Calculated properties

Task: estimate the PBE0@PBE result for the (11-20) CuPt-ordered In<sub>0.5</sub>Al<sub>0.5</sub>P surface (R3m) (thickness t = 6.0 Å).
Answer: ionization energy 6.2 eV